Simulation summary

formula; case; theory; remark; ΔEB(O 1s, initial state) with respect to the pristine-film O average [eV]; O 1s BE shift (initial state only, same atom, defective minus pristine) [eV]
InGaZnO4 with an amorphous structure; "O atom (bonded to 2 In and 2 Ga; 3.65 Å from the defect) at an O vacancy (charge +2; the missing O was bonded to 3 In and 1 Ga; nearest metals In at 2.1 Å, Ga at 2.3 Å, In at 2.5 Å, In at 3.0 Å and Ga at 3.3 Å)"; r²SCAN; "not checked against measurements; a learned potential made the glass; includes a lasting rearrangement of the glass; without the cell's charged background, about 0.2 eV higher per unit of positive charge; with the core hole its sign may differ"; 0.26; 0.07